{"formula": "Rb₂CaBrClI₂", "sg": "Immm, #71", "xc": "mTASK", "computed band gap [eV]": 6.73}
{"formula": "IrBiS", "sg": "P213", "xc": "B1WC", "computed band gap [eV]": 1.51}
{"formula": "La₆AsP₂Sb₃", "sg": "C2/m, #12", "xc": "GGA-PBEsol", "computed band gap [eV]": 0.00}
{"formula": "bcc TeF₆", "xc": "HSE06+D3", "remark": "doubtful: two programs disagree under rev-vdW-DF2", "computed band gap [eV]": 7.41}
{"formula": "MgHfZn₄", "sg": "P6/mmm, #191", "xc": "HSE", "computed band gap [eV]": 0.00}
{"formula": "BaSi₆N₈O", "sg": "Imm2, #44", "case": "P = 9 GPa", "xc": "HSE", "computed band gap [eV]": 5.67}
{"formula": "Zn₃SeTe₂", "sg": "P4̄m2, #115", "xc": "r²SCAN", "computed band gap [eV]": 1.53}
{"formula": "LuSi", "sg": "Cmcm, #63", "xc": "optB88-vdW", "computed band gap [eV]": 0.00, "observed": "band gap 0 eV (metallic, no gap)"}